Formula; System; Method; Remark; Result
pristine aluminum (111) substrate; O atom (bonded to N, and to Al of the surface) of intact adsorbed NO, at a coverage of 0.91/nm²; PBEsol ΔSCF on r2SCAN+rVV10 geometries; "its lab check passed, but had no case like this; at best metastable, as a reacted form is lower"; binding energy of the O 1s photoemission line (zero at the Fermi level, calibrated using one measured line) 530.56 eV
OH-terminated α-cristobalite SiO2(101) bearing 4.9 single Si–OH groups per square nanometer; "surface O atom (bonded to Si, and to Cu of the adsorbate; 0.4 Å below the adsorbate-free surface's top heavy atom) beside the adsorbed product of the step O-H* + Cu(dmap)2 → O-Cu(dmap)* + Hdmap (dmap = 1-dimethylamino-2-propoxo), at a coverage of 0.61/nm²"; HSE06 ΔSCF on r2SCAN+rVV10 geometries; "its lab check passed, but had no case like this; the product may have lower forms"; "O 1s core ionization energy (relative to the vacuum level of the surface with no adsorbate, calibrated using one experimental peak) 536.24 eV; XPS chemical shift of O 1s from the substrate component -1.71 eV"
hydroxylated wurtzite ZnO(0001) (5.6 bridging OH/nm²); "surface O atom (bonded to 3 Zn, and to Sn of the adsorbate; level with the adsorbate-free surface's top heavy atom) beside the adsorbed product of the step O-H* + SnMe4 → O-SnMe3* + CH4, at a coverage of 0.92/nm²"; PBEsol ΔSCF on r2SCAN+rVV10 geometries; "its lab check passed, but had no case like this; the slab has an unscreened polarization field; the slab's own field lowers the top's lines by roughly 0.2 eV against the substrate's; the product may have lower forms"; "O 1s core ionization energy (relative to the vacuum level of the surface with no adsorbate, calibrated using one experimental peak) 533.47 eV; XPS chemical shift of O 1s from the substrate component -0.06 eV"
hydroxylated (-111) surface of monoclinic ZrO2 with 4.5 bridging OH groups per nm²; O atom (bonded to C, and to Zr of the surface) of intact adsorbed dicobalt hexacarbonyl tert-butylacetylene, at a coverage of 0.75/nm²; HSE06 ΔSCF on r2SCAN+rVV10 geometries; "its lab check passed, but had no case like this; at best metastable, as a reacted form is lower; less sure, as electrons probably drifted into a level that the hole pulls down"; "O 1s core ionization energy (relative to the vacuum level of the surface with no adsorbate, calibrated using one experimental peak) 538.77 eV; XPS chemical shift of O 1s from the substrate component 4.14 eV"